We ran r2SCAN meta-GGA on hexagonal BaAl3 (space group #194) and found that its average interband ε₂ between 800 and 2500 nm is 19.
When orthorhombic W2BeB (space group #38) is calculated with r2SCAN meta-GGA, the average interband ε₂ between 800 and 2500 nm is 31.
We ran r2SCAN meta-GGA on Pd6GaSn2 (space group P-62m) and found that its average interband ε₂ between 800 and 2500 nm is 12.
When tetragonal Hf2Ru5GeB2 (space group #127) is calculated with r2SCAN meta-GGA, the average interband ε₂ between 800 and 2500 nm is 20.
When tetragonal NbRh5Ga4 (space group #123) is calculated with r2SCAN meta-GGA, the average interband ε₂ between 800 and 2500 nm is 28.
When Sc6Si2BiSe3 (space group C2/m) is calculated with r2SCAN meta-GGA, the average interband ε₂ between 800 and 2500 nm is 10.
When monoclinic TlCePdSe3 (space group #11) is calculated with r²SCAN+rVV10, the average interband ε₂ between 800 and 2500 nm is 6.8.
We ran r2SCAN meta-GGA on monoclinic Sr2AgAu6Al (space group #12) and found that its average interband ε₂ between 800 and 2500 nm is 33.
When tetragonal LaRu2GeAs (space group #107) is calculated with r2SCAN meta-GGA, the average interband ε₂ between 800 and 2500 nm is 17.
When tetragonal In4SbTe3 (space group #139) is calculated with r²SCAN+rVV10, the average interband ε₂ between 800 and 2500 nm is 6.5.
When YHfCu2 (space group P4/mmm) is calculated with r2SCAN meta-GGA, the average interband ε₂ between 800 and 2500 nm is 29.
When Bi3S4 (space group C2/m) is calculated with r²SCAN+rVV10, the average interband ε₂ between 800 and 2500 nm is 8.6.
When orthorhombic ZrTiZnN (space group #63) is calculated with r2SCAN meta-GGA, the average interband ε₂ between 800 and 2500 nm is 31.
We ran r2SCAN meta-GGA on orthorhombic SrCaGe3 (space group #63) and found that its average interband ε₂ between 800 and 2500 nm is 17.
When hexagonal Ti4SnC2Sb (space group #187) is calculated with r2SCAN meta-GGA, the average interband ε₂ between 800 and 2500 nm is 35.
We ran r2SCAN meta-GGA on hexagonal NbNiZn (space group #189) and found that its average interband ε₂ between 800 and 2500 nm is 37.